Simulation summary

Q: What does PBEsol with a finer k-mesh on r2SCAN+rVV10 geometries give for a shorted capacitor of polar (Pca21) HfO2 (001) between Ti-ended TiN(111) electrodes (8 cation planes thick, rock-salt TiN strained to fit the film, abrupt single-domain model, polarization counted from cubic fluorite, with 1/2 F added for each outermost cation at its top interface, polarized away from the top interface) (remark: not checked against measurements; includes any change in the interface's reconstruction)?
A: The energy change from the stoichiometric interface (relative to F2 at 0 K, uncorrected) is -4.34 eV per F added.